Simulation summary

According to harmonic transition-state theory on RPBE//rev-vdW-DF2, the dissociation of adsorbed NH₃ into adsorbed NH₂ and H on Ru(0001) with 1.3 preadsorbed ethylbenzene molecules per nm² (1.59 nm² cell, PhEt: ethylbenzene) has a lg(k_fwd/s⁻¹) at 200 °C of -2.5, a lg(k_fwd/s⁻¹) at 300 °C of 0.2, a lg(k_fwd/s⁻¹) at 400 °C of 2.1, a log10 of the site-normalized backward rate constant in s⁻¹ at unit coverages, 300 °C of -0.4 and a log10 of the unblocked reaction probability per gas-surface encounter at 300 °C (no blocking by the layer) of -12.3.
According to harmonic transition-state theory on optB88-vdW//rev-vdW-DF2, NH* dissociation into H* and N* on Mo(110) with 12.5 preadsorbed NH per nm² (supercell area of 1.12 nm²) (remark: the same calculation in rev-vdW-DF2 missed its lab check on clean surfaces' barriers; the layer rearranges into a higher form than its reference, and a lower one may exist) has a lg(k_fwd/s⁻¹) at 200 °C of -0.4, a lg(k_fwd/s⁻¹) at 300 °C of 2.0 and a lg(k_fwd/s⁻¹) at 400 °C of 3.7.
According to harmonic transition-state theory on optB88-vdW//rev-vdW-DF2, Rh(CH₂CHCH₂)₃* → Rh(CH₂CHCH₂)₂(CH₂CHCH)* + H* on Rh(111) precovered with 12.7 H/nm² (supercell area of 1.57 nm²) (remark: the same calculation in rev-vdW-DF2 missed its lab check on clean surfaces' barriers; may be too fast, as any rise to the separated fragments isn't counted) has a lg(k_fwd/s⁻¹) at 200 °C of 7.9, a lg(k_fwd/s⁻¹) at 300 °C of 8.7 and a lg(k_fwd/s⁻¹) at 400 °C of 9.3.